When SnS (Pnma) is measured, the formation enthalpy is -100 kJ/mol (298 K). At the LDA level, β-stannous sulfide [Cmcm] shows a ΔEf of -0.50 eV atom⁻¹.
At the LDA level, the Co-Ir-Ag compound Co₂IrAg [Pmm2] (remark: doubtful: it includes the strain energy of another functional's geometry) shows a ΔEf of 0.39 eV atom⁻¹.
According to PBEsol, Sc₄O₃Se₃ [P2/m] (remark: doubtful: it includes the strain energy of another functional's geometry) has a ΔEf of -2.44 eV atom⁻¹.
According to PBE, the Dy-Co-Cd compound Dy₂Co₂Cd [Pbam] has a ΔEf of -0.21 eV atom⁻¹.